- zincblende CdTe (space group #216), F on the Te site, q = -1, C2v: HSE06 at r2SCAN's lattice average distance between the defect F and its 2 neighbouring Cd atoms in a supercell of 64 lattice sites sampled at a single k-point 2.214 Å